LaBi2SbO6 [P21], temperature: 2400 by PET-MAD, by heating in classical dynamics => Ts (first symmetry-changing transition of the MD-averaged structure, universal ML potential) 825 K